Simulation summary

With DFT (PBEsol), we obtain for Pt3AuZn4 (P4/mmm) (+1.5% uniaxial strain along [100]) a volume per atom of 14 Å3/atom.
With DFT (PBEsol), we obtain for intermetallic TiIrCo4 (F-43m) (+2.4% uniaxial deformation along [001], cell otherwise fixed) a mean distance to the closest neighbouring atom of 2.449 Å, a shortest center-to-vertex distance in the Ti coordination polyhedron of 2.722 Å and a longest Ti–neighbour distance in the first coordination sphere of 2.860 Å.
In experiments on TiC (NaCl type, Fm-3m), the formation enthalpy is -185 kJ/mol (298 K). Calculations on titanium(IV) carbide (Cmmm) with MS2 (remark: doubtful: it includes the strain energy of another functional's geometry) yield an enthalpy of formation of -0.1 eV atom⁻¹.
Calculations on intermetallic TiPdNi4 (F-43m) with AM05 yield a DOS within ~0.2 eV of E_F of 1.068 states/eV per atom.
With r2SCAN+D3(BJ), we obtain for BiZnPTe (R-3m) (-0.5% biaxial strain in the (0001) plane) a volume per atom of 26 Å3/atom.
Calculations on intermetallic NiAgGa4 (P4/mmm) with SevenNet-l3i5 (machine-learned potential) (remark: doubtful: it relaxed to a cell whose proportions differ from the given one's by over 8%) yield a frequency of the lowest Γ-point optical mode (negative values denote imaginary frequencies) of 66.75 1/cm.
With DFT (PBEsol), we obtain for the yttrium nickel silicide Y2Ni5Si2 (P4/mmm) a c33 of 184.2 GPa, a c44 of 71.55 GPa, a polycrystalline Poisson's ratio ν (Hill average) of 0.336, an aggregate compressional wave velocity V_P of 5.498 km/s, a transverse elastic wave velocity in the polycrystal of 2.733 km/s and an elastic-constant Debye temperature T_D of 376.6 K.
With HSE12s, we obtain for Sc6IrCo5 (Cmmm) a DOS within ~0.4 eV of E_F of 0.390 states/eV per atom, a spin polarization near E_F of -10.24 % and a maximum local spin moment of 1.584 Bohr magnetons.